DFT results

Calculations on the reaction [CH3O3S]* + Hf(NMe2)4 → NMe2* + [CH3O3S]Hf(NMe2)3* (Hf(NMe2)4 = tetrakis(dimethylamido)hafnium) at a full inhibitor layer of methanesulfonic acid (bound by MeSO3H → CH3SO3* + ½ H2; 5.7 per nm²), less one molecule per cell, on bare Ru(0001) slab (in-plane cell area 1.57 nm²) with optB88-vdW//r²SCAN+rVV10 (remark: not checked against measurements) yield a transition-state energy (relative to the separated reactants) of 0.62 eV and an activation barrier (from the adsorbed state) of 2.18 eV.

Calculations on the reaction Mo(CO)6 → Mo(CO)5* + CO at a full inhibitor layer of 2,2,6,6-tetramethyl-3,5-heptanedione (enol) (bound by Hthd + OH* → C11H19O2* + H2O; 1.8 per nm²) on a-Al2O3 (7.2 OH/nm²) (in-plane cell area 1.11 nm²) with HSE06-D3(BJ)//r²SCAN+rVV10 (remark: not checked against measurements; a structure isn't fully relaxed; from a constrained structure, not a true saddle; one patch of a glass that a learned potential made; the slab has a lower form) yield a transition-state energy (relative to the separated reactants) of 4.63 eV and an activation barrier (from the adsorbed state) of 5.06 eV.